Simulation summary

compound & symmetry & system & functional & remark & result \\
\hline
monoclinic LiGaW2O8 & P2/c, monoclinic & evaluated at temperature T = 300 K & r²SCAN & - & κ_L,a 1.7 W m⁻¹ K⁻¹; lattice thermal conductivity along the b axis 2.8 W m⁻¹ K⁻¹; c-axis lattice thermal conductivity 5.5 W m⁻¹ K⁻¹ \\
monoclinic Bi2In4S9 & P2_1/m, monoclinic & - & r²SCAN+rVV10 and r²SCAN & - & frequency of the strongest Raman-active phonon 264 cm^-1; percent area of the most intense Raman band 18; Raman efficiency (strongest line) 2400 ×10⁻⁹ per cm per sr; Raman efficiency summed over all modes 14000 ×10⁻⁹ per cm per sr; isotropic average of the electronic dielectric tensor 8.12 \\
orthorhombic C4H8ClLiO2 & P2_12_12_1, orthorhombic & - & r²SCAN and r²SCAN+rVV10 & signs depend on the cell's orientation & electro-optic coefficient r63 0.31 pm/V; electro-optic coefficient r52 -0.09 pm/V; electro-optic coefficient r41 -0.01 pm/V \\
SrSiN2 & P21/c & holes & r²SCAN + spin-orbit coupling & - & maximum power factor divided by relaxation time at 300 K with a Seebeck coefficient magnitude of at least 100 μV/K 10 ×10¹⁰ W/(m K² s) \\
orthorhombic Ca(SCN)2·2H2O & Pnma, orthorhombic & - & r²SCAN+rVV10 and r²SCAN & - & frequency of the strongest IR mode 3502 cm^-1; integrated intensity of the strongest infrared absorption band 1436 km/mol; total infrared intensity 8451 km/mol; frequency of the highest polar LO mode 3524 cm^-1 \\
tetragonal Sr3TiO5 & I4/mcm, tetragonal & - & r²SCAN & - & atomic volume 15 Å³/atom \\
AgAl3As2Se2 & P-4m2 & at 300 K & r²SCAN & - & lattice contribution to the thermal conductivity 2.6 W m⁻¹ K⁻¹; monoisotopic lattice thermal conductivity 2.6 W m⁻¹ K⁻¹; κ_L at 100 nm grain size 2.1 W m⁻¹ K⁻¹; lattice thermal diffusivity 1.7 mm²/s; volumetric heat capacity at constant volume 1.58 MJ/(m³ K); heat-capacity-weighted phonon–phonon linewidth in per cent of frequency 2.6 \\
monoclinic Ag2SiS3 & Cc, monoclinic & - & r²SCAN & - & C46 -3.6 GPa \\
monoclinic BiGa2Al(BO3)4 & C2, monoclinic & - & r²SCAN & signs depend on the cell's orientation & r22^el -0.99 pm/V; r61^el 0.57 pm/V; r12^el 0.58 pm/V; r43^el 0.48 pm/V; r41^el -0.48 pm/V; r52^el -0.48 pm/V \\
hexagonal ErAgGe & P-62m, hexagonal & holes & HSE & - & Seebeck coefficient at 300 K and a carrier concentration of 1e+18 cm⁻³ -19 μV K⁻¹; Seebeck coefficient at 300 K and a carrier concentration of 1e+19 cm⁻³ -19 μV K⁻¹; Seebeck coefficient at 300 K and a carrier concentration of 1e+20 cm⁻³ -14 μV K⁻¹; Seebeck coefficient at 300 K and a carrier concentration of 1e+21 cm⁻³ 25 μV K⁻¹ \\
Ba4NiO6 & R-3c & at 600 K & r²SCAN+U & - & frequency at 50% cumulative lattice thermal conductivity for 100 nm grains 56 cm^-1; frequency at 90% cumulative lattice thermal conductivity for 100 nm grains 221 cm^-1 \\
hexagonal InMo3Se3 & P6_3/m, hexagonal & - & r²SCAN & may be too low, without LO-TO splitting & largest phonon frequency in the Brillouin zone 307 cm^-1 \\
scheelite lutetium lithium fluoride & - & - & r²SCAN & - & vibrational Helmholtz free energy at 50 K 54 meV/atom; vibrational Helmholtz free energy at 100 K 52 meV/atom; vibrational Helmholtz free energy at 200 K 42 meV/atom; vibrational Helmholtz free energy at 298 K 23 meV/atom; vibrational Helmholtz free energy at 600 K -74 meV/atom; vibrational Helmholtz free energy at 1000 K -259 meV/atom \\
monoclinic BiCoO(PO4) & P2_1/c, monoclinic & evaluated at temperature T = 600 K & r²SCAN+U & - & cubic-to-harmonic force ratio in percent at classical thermal displacements 19; 4ph percentage of the scattering rate of heat-carrying modes 18; Wigner coherence term as a percentage of total κ_L 39 \\
BaIr4S8 & C2/m & - & r²SCAN & - & frequency of the highest polar LO mode 452 cm^-1 \\
tetragonal NdPd2Si2 & I4/mmm, tetragonal & - & r²SCAN & - & percentage change in lattice constant a for a volume change of 1% 0.38; linear strain along c (%) per 1% increase in volume 0.23 \\
tetragonal PrCdSbO & P4/nmm, tetragonal & - & r²SCAN & - & atomic volume 23 Å³/atom \\
InIrO4 & P21/c & at 300 K & r²SCAN & - & κ_L ∥ a (within one 100 nm grain) 8.7 W m⁻¹ K⁻¹; b-axis lattice thermal conductivity of a single 100 nm grain 8.9 W m⁻¹ K⁻¹; intragranular κ_lat along the c axis (grain size 100 nm) 10 W m⁻¹ K⁻¹ \\
orthorhombic Ca2ScAlS5 & Cmc2_1, orthorhombic & evaluated at temperature T = 600 K & r²SCAN & - & κ_L,a 2.0 W m⁻¹ K⁻¹; lattice thermal conductivity along the b axis 0.77 W m⁻¹ K⁻¹; c-axis lattice thermal conductivity 0.75 W m⁻¹ K⁻¹ \\
tetragonal RhSbO4 & I4_1md, tetragonal & - & r²SCAN & - & √⟨u²⟩ per Cartesian component for Rh at 0 K 0.028 Å; √⟨u²⟩ per Cartesian component for Sb at 0 K 0.027 Å; √⟨u²⟩ per Cartesian component for O at 0 K 0.054 Å \\
BaSrO2 & R-3m & electrons & r²SCAN + spin-orbit coupling & - & Seebeck coefficient at 900 K and a carrier concentration of 1e+18 cm⁻³ -662 μV K⁻¹; Seebeck coefficient at 900 K and a carrier concentration of 1e+19 cm⁻³ -464 μV K⁻¹; Seebeck coefficient at 900 K and a carrier concentration of 1e+20 cm⁻³ -270 μV K⁻¹; Seebeck coefficient at 900 K and a carrier concentration of 1e+21 cm⁻³ -103 μV K⁻¹ \\
monoclinic cesium cadmium orthophosphate & P2_1, monoclinic & - & r²SCAN & signs depend on the cell's orientation & SHG tensor component d22 -1.10 pm/V; SHG tensor component d16 0.68 pm/V; SHG tensor component d14 -0.62 pm/V; SHG tensor component d23 0.10 pm/V \\
NbV2C & Cmcm & - & r²SCAN & - & ΔE_f -0.4 eV atom⁻¹ \\
monoclinic B8O & Cm, monoclinic & - & r²SCAN & - & frequency of the highest polar LO mode 1172 cm^-1 \\